Within HSE06, N on O's site in amorphous Ga-Zn oxide (Ga:Zn = 1:1) (at an O site originally bonded to Ga at 1.85 Å, Ga at 1.86 Å, Ga at 1.87 Å) (remark: a learned potential made the glass; not checked against measurements, and a related check on crystals missed; one site in one model) is found to have a charge-state transition level (+1/-1) referenced to the VBM of 1.77 eV. the oxygen-vacancy–hydrogen complex near the interface of SiO2-capped GaN(1-100) (0.7 Å from interface 1 on the amorphous SiO2 side) was studied in HSE06 (remark: one site in one model; not checked against measurements), where its hydrogen binding energy relative to the interstitial 4.6 Å inside amorphous SiO2, with the Fermi level at the middle of the GaN band gap (positive if bound) equals 0.24 eV and its H binding energy (positive if bound) relative to interstitial H 4.6 Å into amorphous SiO2, Fermi level at the CBM of GaN equals 0.24 eV. Within r2SCAN ΔSCF, a Ga atom (neighbours O at 1.93, 1.93, 1.95, 1.97 and 2.25 Å; H at 1.89 Å; nearest metal Ga at 2.97 Å; 1.89 Å from the defect) at interstitial H (charge -1; as H on metal; nearest metals Ga at 1.9 Å, In at 1.9 Å, Ga at 3.0 Å, Ga at 3.2 Å and Ga at 3.5 Å) in a-InGaO (In:Ga = 1:5) (remark: not checked against measurements; a learned potential made the glass; usually not the lowest form at this charge; without the cell's charged background, about 0.2 eV higher per unit of positive charge) is found to have a Ga 2p binding energy relative to the average for gallium in the defect-free film of 0.05 eV. a short-circuited Pt(001)/BaTiO3(001)/Pt(001) capacitor with a tetragonal P4mm film (17 cation planes thick, ending in BaO, fcc Pt strained to fit the film, abrupt single-domain model, with La in place of all the outermost cations at its top interface, polarized away from the top interface, reached by spontaneous reversal from the opposite polarity) was studied in LDA on r2SCAN+rVV10 geometries (remark: the same calculation in HSE06 missed its lab check), where its n-type SBH (polarization away from the interface) equals 0.81 eV, its electron barrier height for polarization directed toward the interface equals 0.90 eV, its hole Schottky barrier height with polarization pointing away from the interface equals 0.97 eV and its p-type SBH (polarization into the interface) equals 0.88 eV.